Computed values

With GAM, we obtain for Ba2PtNiSb2 in P-6m2 a volume of 31 Å³/atom.
Calculations on Dy2O2Se in P-3m1 with HSEsol yield a volume of 17 Å³/atom.
With DFT (r2SCAN), we obtain for Pu2C3-type yttrium sesquicarbide a volume of 14 Å³/atom.
With DFT (r2SCAN), we obtain for orthorhombic K2SnAs2 in Ibam (-0.8% [010] uniaxial strain) a volume of 34 Å³/atom.
With WC, we obtain for tetragonal LuGaSn2 in P4/nmm a volume of 23 Å³/atom.
With DFT (PBEsol), we obtain for tetragonal NbIrCuAl in P4_2/mmc a volume of 15 Å³/atom.
Calculations on 2H-MoSSe with rev-vdW-DF2 yield a volume of 19 Å³/atom.
Calculations on Mo2Ni in I4/mcm (+1.6% biaxial strain in the (001) plane) with EAM (force field) yield a volume of 14 Å³/atom.
With DFT (PBEsol), we obtain for monoclinic ordered Mg3Si0.5Ge1.5 in Cm a volume of 20 Å³/atom.
Calculations on monoclinic ordered Sn0.2Ge0.8Se in C2/m (+0.5% [100] uniaxial strain) with DFT (r2SCAN) yield a volume of 23 Å³/atom.
Calculations on monoclinic La2Ir5PtCd in Cm (under an applied pressure of 5 GPa) with PET-OMAD-S (machine-learned potential) yield a volume of 18 Å³/atom.
With DFT (r2SCAN), we obtain for orthorhombic Y2ScIrGa3Sn2 in Amm2 a volume of 21 Å³/atom.